Crystal  Symmetry  Case  Method  Workfunction [eV]
Pd5AlGe  P4/mmm  (100) surface, ending in half a plane of Pd2Al over Pd3Ge  r²SCAN  4.5
BaAs₂ (barium arsenide)  #7  (001) surface, BaAs-terminated, with As beneath  r2SCAN+rVV10  3.9
NiIrO₄ (nickel iridium oxide)  #109  (100) surface, O-terminated, with NiIrO₂ beneath  r²SCAN  6.5
Ce3Al2I2  C2/m  (001) surface, ending in I over I and Ce  r2SCAN+rVV10  3.3